| formula | method | remark | result |
|---|---|---|---|
| gas-phase reaction Zn(C2H5)2 → Zn(C2H5) + C2H5 | PBE0-D3(BJ) | not checked against measurements | reaction enthalpy at 298 K 260.3 kJ/mol; reaction entropy at 298 K and 1 bar 179 J/(mol K) |
| gas-phase ligand exchange Ti(N(CH3)2)3Cp + AlCl3 → Ti(N(CH3)2)3Cl + AlCpCl2 | ωB97M-V//ωB97X-D3(BJ) | not checked against measurements | reaction enthalpy at 298 K -0.5 kJ/mol; Gibbs energy of reaction at 100 °C and 1 bar -11.8 kJ/mol; Gibbs energy of reaction at 200 °C and 1 bar -14.4 kJ/mol; Gibbs energy of reaction at 300 °C and 1 bar -16.9 kJ/mol; Gibbs energy of reaction at 400 °C and 1 bar -19.4 kJ/mol |